Computed values

Y2CBr (space group I41/amd); r²SCAN; shear modulus 43 GPa; elastic modulus 111 GPa